Calculated properties

Compound  Case  Functional  Remark  Segregation energy to the free surface, referenced to a substitutional solute in bulk Ru, without solute migration to another surface site after cleavage (negative favours segregation) [eV]
Ga at the (11-21)[1-100] symmetric tilt grain boundary in hcp Ru  one solute atom per 0.84 nm²  r2SCAN  not checked against measurements; the host has moments that may be an artifact  -2.00